formula  symmetry  system  method  remark  result
fluorinated wurtzite ZnO(10-10) at an F density of 11.9 per square nanometre  -  etch step *ZnF + *O + HF(g) + H2O(g) → *ZnF-F + *O-H + H2O(g), where F is shared with Zn and Zn (HF splitting its H-F bond over ZnF and O, with H2O as the proton's relay), site Zn initially bonded to O (1.88 Å), O (1.93 Å), O (1.99 Å) and F (2.05 Å), 1.34 nm² cell  r2SCAN+rVV10  the surface is metastable, as it has a lower form  zero-point correction to the co-adsorption energy of both molecules before reaction 0.18 eV; zero-point correction to the reaction energy (from the separated reactants to the separated products) 0.12 eV
α-AlF3(01-12) with one added AlF3 unit  -  reaction Al(PEt3)* + 3 F* → AlF3(PEt3)(g) at the added Al atom (originally bonded to 5 F), 1.92 nm² cell  HSE06-D3(BJ)//r2SCAN+rVV10  not checked against measurements; a state may be metastable  desorption energy of the etch product 2.60 eV
Si3H8 on δ-Ni2Si(100) in the b < a < c setting, Ni-terminated, precovered with Si (13.4 nm⁻²)  -  lateral cell area: 1.05 nm²  RPBE//rev-vdW-DF2  the same calculation in rev-vdW-DF2 missed its lab check on clean surfaces; an adsorbate has partly split; it may split as it lands; it binds differently on the clean surface  change in adsorption energy from the clean surface (positive if weaker) 2.56 eV
bare β-Mo2N(001)  -  etch step CH3F(g) → CH3 (on 1 Mo) + F (on 1 Mo) (CH3F breaking its C-F bond), 1.44 nm² cell  r2SCAN+rVV10  not checked against measurements; its electronic state is in doubt; r2SCAN+rVV10's magnetism here may be an artefact; the surface is metastable, as it has a lower form  activation barrier (from the adsorbed state) 0.76 eV; transition-state energy (relative to the separated reactants) 0.19 eV; reverse barrier 2.70 eV; overall barrier (largest rise from any state to a later one) 0.76 eV
Mo (molybdenum)  Im-3m  ordered alloy with Ta substituting for 1 of 16 Mo atoms, Mo15Ta cell in Pm-3m, no net charge, uniaxial-stress tension in [100], other stress components zero  DFT-PBEsol  -  true tensile stress (at 13.8% tensile strain) 29.8 GPa; true tensile stress (at 15% tensile strain) 28.7 GPa
TiN(100) (clean surface)  -  surface N atom (bonded to 5 Ti, and to W of the adsorbate; 0.1 Å below the adsorbate-free surface's top heavy atom) beside the adsorbed product of the step WF5* → WF4* + F* (earlier: WF6 dissociates at its bond to F), at a coverage of 0.86/nm²  r2SCAN on r2SCAN+rVV10 geometries  the product may have lower forms  Bader charge of N (ground state) -1.64 e; Bader charge of N (with the core hole, counting its charge) -1.41 e
N dangling bond back-bonded to two Si with H added, near the interface of Si3N4 with the polar faces of Al0.25Ga0.75N  -  within amorphous Si3N4, 5.3 Å from interface 1 (Al0.25Ga0.75N (0001), metal face, against Si3N4)  HISS  one site in one model; a lower structure may be missing; not checked against measurements  binding energy (positive if bound) relative to a free H atom (Fermi level at mid-gap of Al0.25Ga0.75N) 4.42 eV; binding energy (positive if bound) relative to a free H atom (Fermi level at the CBM of Al0.25Ga0.75N) 2.44 eV
aqueous cleavage of the Ge-O bond of Ge(GeH3)3-OH (a cluster model of germanium) by HF2⁻  -  3 additional explicit H₂O, etchant at 1 mol L⁻¹, alternative pathway (associative) rather than the lowest found  LC-ωPBE-D3(BJ)/SMD//B3LYP-D4  this method missed its lab check; rough, as a constrained structure stands in for a saddle  Gibbs energy barrier at 25 °C (largest rise from the reactants or any minimum reached first) 52.5 kJ/mol
ZB gallium arsenide  -  oxygen dopant on an arsenic site paired with a nitrogen dopant on an arsenic site (OAs–NAs), charge 0, spin 1/2, about Cs symmetry, nucleus: Ga with 1 N at 2.07 Å and 2 As at 2.55 Å, with the most spin  r2SCAN on HSE06 geometries  this charge is never the stable one  net spin on the atom (in its Voronoi cell) 0.400 electrons
the aqueous cleavage of the Si-Ge bond of Si(GeH3)(OH)2-GeH3 (a cluster model of SiGe) by water  -  6 further explicit waters, in pure water, associative path  ωB97M-V/C-PCM//B3LYP-D4  this method missed its lab check; the change with temperature is unreliable; ωB97M-V's barriers for Ge and SiGe are far above those from measured etch rates  log10 of the Eyring rate per bond in s⁻¹ (80 °C, in pure water) -0.5; log10 of the Eyring rate per bond in s⁻¹ (160 °C, in pure water) -0.1
NiF2 (bulk)  P42/mnm  etch reaction NiF2(s) + CH3OH(g) → NiF(OCH3)(g) + HF(g)  r2SCAN+rVV10  -  overall reaction energy per atom removed 3.57 eV
GaSb (F-43m) with Te on 6.25% of the Sb sites (1.1×10²¹ cm⁻³)  -  periodic array of neutral dopants, at the undoped r2SCAN+rVV10 lattice, no spin-orbit coupling  HSE06 on r2SCAN geometries  not checked against measurements; the sampled k-points may miss some valleys  Fermi level above the conduction band edge 0.669 eV
[RuO2(C3H3O4)(OH)(H2O)]⁰(aq)  -  trigonal bipyramidal, triplet, ligand bound by 1 carboxyl O, protonated at carboxyl O; ligand, in any protonation state: malonate  ωB97M-V/SMD//B3LYP-D4 with no outer waters  -  spin population on Ru 0.86
protonolysis reaction GeCl4(g) + CH3CH2OH(g) → GeCl3OCH2CH3(g) + HCl(g)  -  -  transition-state theory with Eckart tunneling on ωB97M-V//ωB97X-D3(BJ)  this method missed its lab check on rates  log10 of the rate constant in cm³ molecule⁻¹ s⁻¹ (100 °C, high-pressure limit) -23.5; log10 of the rate constant in cm³ molecule⁻¹ s⁻¹ (200 °C, high-pressure limit) -21.6; log10 of the rate constant in cm³ molecule⁻¹ s⁻¹ (300 °C, high-pressure limit) -20.4; log10 of the rate constant in cm³ molecule⁻¹ s⁻¹ (400 °C, high-pressure limit) -19.5
Nb solute atom at the Σ3 (112) symmetric tilt grain boundary about [1-10] in fcc Ir  -  most open Ir substitutional site, solute coverage 1/0.72 nm⁻²  DFT-r2SCAN  this method missed its lab check  segregation energy from a substitutional site in bulk Ir (negative if bound) 0.15 eV
interstitial H in amorphous In-Ga-Zn oxide (In:Ga:Zn = 1:1:4)  -  156-atom sample no. 5, Fermi level at the conduction band minimum, against ½H2  HISS  a learned potential made the glass; the activation energy is too high, to judge by measurements  lowest formation energy plus long-range migration barrier (charge +1) 0.77 eV
vapor-phase conversion of Sn(C2H5)Cl3 and Zn(C2H5)2 into Sn(C2H5)2Cl2 and Zn(C2H5)Cl by exchange of ligands  -  -  r2SCAN-D4//ωB97X-D3(BJ)  not checked against measurements  reaction enthalpy at 298 K -77.5 kJ/mol
β-silicon nitride  -  interstitial hydrogen paired with a magnesium dopant on a silicon site (H(i)–Mg(Si)), total magnetic moment 1 μB for q = -2 and 0 μB for q = -3  DD-r2SCAN  one charge is never the lowest (negative U); it has rearranged away from the named sites; the pair isn't bound at some charges; such values missed their lab check  vertical emission energy if radiative (electron capture at charge -2) 0.75 eV; vertical photoionization energy (electron release from charge -3) 4.88 eV; vertical emission energy if radiative (hole capture at charge -3) 2.07 eV; vertical photoionization energy (hole release from charge -2) 6.20 eV
α-quartz GeO2  P3121  N on O's site next to N on O's site, in its lowest form at each charge  DFT-HSE06  the pair may not be bound; not checked against measurements  change in formation energy at a hydrostatic volume change of -1.5% (charge -2, Fermi level at the valence band top) 18 meV; change in formation energy at a hydrostatic volume change of +1.5% (charge -2, Fermi level at the valence band top) -21 meV; change in formation energy at -2% biaxial strain in the (001) plane (charge -2, Fermi level at the valence band top) 19 meV; change in formation energy at +2% biaxial strain in the (001) plane (charge -2, Fermi level at the valence band top) -80 meV; change in formation energy at -1% strain under uniaxial stress along [100] in the most favourable orientation (charge -2, Fermi level at the valence band top) 14 meV; change in formation energy at +1% strain under uniaxial stress along [100] in the most favourable orientation (charge -2, Fermi level at the valence band top) -13 meV
cubic diamond (carbon)  -  substitutional magnesium impurity paired with a substitutional boron impurity (MgC–BC), charge +1, spin 1, about C3v symmetry, nucleus: C with 4 C at 1.53 to 1.54 Å, 2.35 Å from the atom with the most spin, mean of 6 alike  DD-PBE0 on HSE06 geometries  -  isotropic ¹³C hyperfine coupling a 11.0 MHz; axial ¹³C hyperfine coupling b (A∥ = a + 2b) 2.53 MHz; net spin on the atom (in its Voronoi cell) 0.036 electrons
amorphous In-Ga-Zn oxide (In:Ga:Zn = 2:1:3)  -  In atom (neighbours O at 2.08, 2.25, 2.26, 2.27 and 2.29 Å; H at 1.97 Å; nearest metal Zn at 2.91 Å; 1.97 Å from the defect) at an O vacancy holding one H (charge -1; as H on metal; the missing O was bonded to 3 In and 1 Zn; nearest metals In at 2.0 Å, In at 2.1 Å, Zn at 2.4 Å, Zn at 3.2 Å and Zn at 3.2 Å)  DFT-r2SCAN  not checked against measurements; a learned potential made the glass; it may ionize in a larger cell; metals trap two of the electrons, and in HSE06 such forms are almost never as stable as charge +1; includes a lasting rearrangement of the glass; without the cell's charged background, about 0.2 eV higher per unit of positive charge; with the core hole its sign may differ  initial-state In 1s binding-energy shift (relative to its element's mean in the defect-free film) 0.23 eV; initial-state In 1s binding-energy shift (relative to the same atom without the defect) 0.10 eV
sulfur substituting for cobalt at the coincidence interface between Si-terminated CoSi2(111) and Ru(0001)  -  area per solute 0.86 nm², surface cell ratio 7:13, relative rotation 5.2°, residual Ru strain 2% / 2%  RPBE  not checked against measurements; an idealized interface, with no sites tried inside the Ru  segregation energy from a substitutional site in bulk CoSi2 (negative if bound) (most stable site) -0.37 eV
SiHCl2 adsorbed on Si-terminated IrSi(011) (axes b < a < c) precovered with 8.9 Cl per nm²  -  lateral cell area: 1.57 nm²  rev-vdW-DF2  the layer rearranges into a higher form than its reference, and a lower one may exist; an adsorbed state may be short-lived  shortest bond from adsorbate Si to surface Ir 2.31 Å; shortest bond from adsorbate H to surface Ir 1.81 Å; shortest bond from adsorbate Cl to surface Si 2.23 Å; longest Cl-Si bond length within the adsorbate 2.38 Å; Si-H bond length within the adsorbate 1.64 Å
OH⁻/N(CH3)4⁺ etching of the Ge-H bond of GeH3-H in water  -  1 M pre-complexed etchant, +3 explicit H2O, associative route  ωB97M-V/C-PCM//B3LYP-D4  this method missed its lab check; the vibrations don't confirm a saddle  Gibbs energy of the first transition state relative to the separated reactants (Ge-O forms, 25 °C) 113.2 kJ/mol